First-principles data

[DFT-r2SCAN] Sn₅InY₈ in I4̄, neutral Y vacancy (site 2 of 2), 28-atom cell: DOS near E_F (about ±0.4 eV) = 0.581 states/eV per atom
[SevenNet-0 (machine-learned potential)] Ni₂TiHfSi₂ (100) in Pmn2₁, 7.4 Å film: surface formation energy = 1.89 J m⁻²